SiCHCH₂* dissociating to CH₂CH* + Si* on Al/Cu-terminated θ-CuAl₂(101) was studied in rev-vdW-DF2 (remark: not checked against measurements), where its reaction energy E_rxn, non-interacting separate adsorbates equals -0.14 eV.

Within PBEsol, the band of the rock of SiH2 bonded to two Si (one mode per cell) at the reacting site before the step H* + H* → H2(g) (with one atom from each of two neighbouring top atoms that aren't dimerised (SiH-H and SiH-H); each site atom also has an outer H) on H-terminated Si(001)-(2×1) (simulation cell of 2.4 nm²) (remark: less sure, as it couples to atoms that were held) is found to have a harmonic frequency ω of 356 cm^-1.

the reaction Rh(acac)(CO)2(g) + 1/2 CH3OH(g) → Rh(s) + Hacac(g) + 1/2 HCHO(g) + 2 CO(g) (Hacac: acetylacetone (enol), acac: acetylacetonate) was studied in ωB97M(2) with measured sublimation enthalpies (remark: the same calculation in ωB97M-V missed its lab check), where its change in enthalpy on reaction, ΔH, at 298 K equals 1.08 eV.

Nb on Hf's site next to Si on Hf's site in monoclinic HfO2 (P21/c) (charge 0, spin 1/2, about C1 symmetry, nucleus: Si with 4 O at 1.64 to 1.72 Å, part of the defect, 3.81 Å from the atom with the most spin) was studied in PBEsol on HSE06 geometries, where its N↑ − N↓ in the atom's Voronoi cell equals 0.003 electrons.

c-ZnS:Al (F-43m) with Al_Zn on 6.25% of Zn sites, 1.6×10²¹ cm⁻³ (periodic charge-neutral doping, pristine r2SCAN lattice constants, SOC not included) was studied in HSE06 on r2SCAN geometries (remark: not checked against measurements), where its scattering potential of the dopant for conduction electrons (product of cell volume and r.m.s. matrix element, wave vector change 1.17 Å⁻¹, 1.21 eV from the band edge) equals 6 eV Å³.

Tc on Ga's site in InGaZnO4 (P2/m) (Ga and Zn ordered in rows, charge +1, spin 3/2, about Cs symmetry, nucleus: Ga with 4 O at 1.88 to 1.91 Å, 3.2 Å from the atom with the most spin) was studied in r2SCAN on HSE06 geometries (remark: the isotropic part lacks core polarization; in a test radical the isotropic part was over 25% off the all-electron value), where its A_iso(⁶⁹Ga) equals 41.2 MHz and its Ga-69 dipolar hyperfine constant A_dip (A∥ = A_iso + 2A_dip) equals 1.53 MHz.

Within transition-state theory with Eckart tunneling on r2SCAN-D4//ωB97X-D3(BJ), the gas-phase formation of GeH₃OCH₂CH₃ and H₂ from GeH₄ and CH₃CH₂OH by protonolysis (remark: the same calculation in ωB97M-V missed its lab check on rates) is found to have a log₁₀[k∞(100 °C)/(cm³ molec⁻¹ s⁻¹)] of -35.0, a log₁₀[k∞(200 °C)/(cm³ molec⁻¹ s⁻¹)] of -30.4, a log₁₀[k∞(300 °C)/(cm³ molec⁻¹ s⁻¹)] of -27.4 and a log₁₀[k∞(400 °C)/(cm³ molec⁻¹ s⁻¹)] of -25.2.

Within HSE06, the S–vacancy pair (S(Ge)–V(Ge)) in Ge (lattice parameters fixed at measured values, defect charge -1, total spin 1/2, approximate point group Cs) (remark: probably depends on the cell's size; sensitive to the k-mesh) is found to have an integrated spin density summed over all Ge sites of 0.99 electrons and an integrated spin density summed over all S sites of 0.01 electrons.

an O dangling bond (backed by one Si) with added H near the interface of amorphous SiO2 on monolayer MoS2 (0.8 Å into the amorphous SiO2 from interface 2) was studied in HISS (remark: one site in one model; a lower structure may be missing; the same calculation in HSE06 missed its lab check), where its energy released on binding a free H atom, Fermi level at the middle of the monolayer MoS₂ band gap equals 5.00 eV and its binding energy relative to a free H atom, positive if bound, Fermi level at the conduction-band bottom of 1L MoS₂ equals 3.93 eV.

SiHCl₂ adsorbed on the Ni/Si-terminated (111) surface of NiSi precovered with 1.9 Me-amd per nm² (1.54 nm² cell, Me-amd: N,N'-dimethylacetamidinate) was studied in r2SCAN+rVV10//rev-vdW-DF2 (remark: the same calculation in rev-vdW-DF2 missed its lab check on clean surfaces; the layer rearranges into a higher form than its reference, and a lower one may exist; the search may have missed a lower arrangement of the layer), where its E_form (ref. HCl(g), SiH₄(g), H₂(g)) equals -2.77 eV.

the surface reaction SiH₃CH₃* → SiH₂CH₃* + H* on silicon-terminated tetragonal MoSi₂(112) precovered with 1.8 C₆H₆/nm² (A = 1.65 nm²) was studied in harmonic transition-state theory on RPBE//rev-vdW-DF2 (remark: an adsorbed state may be short-lived), where its log10 of the reverse rate coefficient in s⁻¹ per surface site at 300 °C, for unit coverages of the reacting species equals 2.7.

Within RPBE ΔSCF on r2SCAN+rVV10 geometries, a surface Si atom (bonded to 3 Co and 3 Si, and to Br of the adsorbate; 0.1 Å below the adsorbate-free surface's top heavy atom; one of 2 alike) beside reacted SiBr4 (split into Br2Si (on Co and Si) and 2 × Br (on Co and Si)) on pristine CoSi₂(111) terminated by a complete Si–Co–Si triple layer (0.91 nm⁻² coverage) (remark: its lab check passed, but had no case like this; other products may be lower) is found to have a Si 2p3/2 core-level binding energy (CLBE, Fermi-level reference, aligned to one measured peak) of 99.46 eV and a Si 2p3/2 binding energy shift relative to the substrate peak of -0.04 eV.

A Zr atom (in C7H11NZr; bonded to N and 5 C, and to 3 O of the surface) of the adsorbed product of the step O-H* + O-Zr(C5H5)(NMe2)2* → (O)2Zr(C5H5)(NMe2)* + HNMe2 (earlier: ZrCp(NMe2)3 binds at O-H and loses NMe2 as HNMe2) on hydroxylated α-Al2O3(0001), with 15.3 bridging OH per nm² (coverage 0.73 per nm²) was studied in r2SCAN on r2SCAN+rVV10 geometries (remark: the product may have lower forms), where its Bader atomic charge q(Zr) in the electronic ground state equals 2.50 e, its Bader charge of Zr with the core hole (hole charge included) equals 2.44 e and its increase in the adsorbate's Bader electron population with the core hole (an overestimate of the charge transfer) equals 0.51.

Within PBEsol ΔSCF on r2SCAN+rVV10 geometries, a surface Ti atom (bonded to 5 N, and to N of the adsorbate; level with the adsorbate-free surface's top heavy atom; one of 2 alike) beside the adsorbed product of the step SiH(NMe2)3 → SiH(NMe2)2* + NMe2* on bare TiN(100) (coverage 0.86 per nm²) (remark: its lab check passed, but had no case like this; the program warned about the relaxation's electronic state; its calibration, in a metal, may not carry over; the product may have lower forms) is found to have a Ti 2p3/2 core-level binding energy (CLBE, Fermi-level reference, aligned to one measured peak) of 454.95 eV.

Within rev-vdW-DF2, an ordered monolayer of the phosphonic acid C11H23O3P (R-PO(OH)2 → RPO3H* + H*, R = undec-10-enyl, H* on a surface anion) on pristine m-ZrO₂(1̄11) (coverage 4.51 molecules nm⁻², 2 per surface cell) (remark: this kind of calculation missed its lab check; a proton has passed between the heads, so the equation gives their average form) is found to have a monolayer thickness (top atom of the uncoated surface to top atom of the molecules, excluding H) of 15.5 Å.

Within LAK on r2SCAN geometries, an O atom (bonded to 1 Ga and 2 Zn; 3.72 Å from the defect) at an O vacancy (charge 0; the missing O was bonded to 1 In and 3 Zn; nearest metals In at 1.8 Å, Zn at 1.9 Å, Zn at 2.1 Å, Zn at 2.7 Å and Zn at 3.7 Å) in a-In–Ga–Zn–O with cation ratio In:Ga:Zn = 5:1:6 (remark: such values missed their lab check; a learned potential made the glass) is found to have an oxygen-17 quadrupolar coupling C_Q of 3.57 MHz.

The Al-F pair (Al(Si)–F(O)) in sinoite (Si₂N₂O) (charge -1, spin 1/2, about C1 symmetry, nucleus: Si with 1 O at 1.63 Å and 3 N at 1.71 to 1.73 Å, 3.1 Å from the atom with the most spin) was studied in HSE06 (remark: this charge is never the stable one), where its N↑ − N↓ in the atom's Voronoi cell equals 0.015 electrons, its atomic s spin population ρs (PAW sphere) equals 0.004 electrons, its p-projected spin magnetization within the atom's PAW sphere equals 0.006 electrons and its d-projected spin magnetization within the atom's PAW sphere equals 0.003 electrons.

O₃ on bare beta-Si₃N₄(101̄0) (0.76 intact molecules per nm²) was studied in r2SCAN+rVV10 (remark: not checked against measurements; a bond of the surface opens), where its electronic adsorption energy ΔE_ads, exothermic negative equals -6.64 eV.

Within transition-state theory on RPBE with r2SCAN+rVV10's prefactor, a single Pt adatom at a B step (with a triangular microfacet) of Al(111) (remark: the same calculation in r2SCAN+rVV10 missed its lab check on barriers; the adatom is metastable, as it's lower once it enters or rearranges the surface) is found to have a rate constant k(25 °C) per path for descent of the step by hopping of 240 s⁻¹, a rate constant k(100 °C) per path for descent of the step by hopping of 24000 s⁻¹, a rate constant k(250 °C) per path for descent of the step by hopping of 4.6e+06 s⁻¹ and a rate constant k(400 °C) per path for descent of the step by hopping of 8.5e+07 s⁻¹.

Within PBEsol ΔSCF on r2SCAN+rVV10 geometries, a surface O atom (bonded to Si, and to W of the adsorbate; 0.3 Å below the adsorbate-free surface's top heavy atom) beside the adsorbed product of the step O-WCl4* + AlMe3 → O-WMeCl3* + AlMe2Cl (earlier: WCl5 binds at O-H and loses Cl as HCl) on (101) surface of α-cristobalite SiO₂ with a single-silanol density of 4.9 nm⁻² (0.61 nm⁻² coverage) (remark: its lab check passed, but had no case like this; the product may have lower forms) is found to have an O 1s BE (vs. E_vac of the adsorbate-free surface, one-point calibration to experiment) of 537.82 eV and an O 1s binding energy shift relative to the substrate peak of -0.12 eV.

P substituting for As at the Ga core of a 90° Shockley partial in GaAs (F4̄3m) (Burgers vector 1/6⟨112⟩, line along ⟨110⟩, glide plane (111), core structure: glide set, with the double-period reconstruction, one defect per 16.0 Å of line) was studied in HSE06 on r2SCAN geometries (remark: not checked against measurements), where its stable q (core site, EF − EV = Eg/2) equals 0.00 e and its thermodynamically stable defect charge state in bulk, midgap Fermi level equals 0.00 e.

Within HSE06, V_Si near the nitrided SiO₂/4H-SiC interface on the polar faces (0.6 Å into the 4H-SiC from interface 1, the Si face, (0001), of 4H-SiC against nitrided SiO2, at a site bonded to 3 C + 1 N) (remark: one site in one model; this method missed its lab check) is found to have an A_iso(C1̄3) at the site of maximum spin density, q = -3 of 116.2 MHz.

Within r2SCAN+rVV10, rock-salt MgO with 1 Ti on Mg sites and 1 Mg vacancy in a 16-formula-unit supercell (most stable configuration found, cell and ions fully relaxed, I4/mmm symmetry) (remark: not checked against measurements) is found to have an effective number of nearest neighbors around Ti of 5.9, a maximum Ti displacement from the ideal position of 0.00 Å and a maximum O displacement from the ideal position of 0.18 Å.

Within transition-state theory on RPBE with PBEsol's prefactor, one Zn adatom at the A step of Ru(0001), the step with a square microfacet (remark: the same calculation in r2SCAN+rVV10 missed its lab check on barriers) is found to have a rate constant k(25 °C) per path for descent of the step by hopping of 4.5e+10 s⁻¹.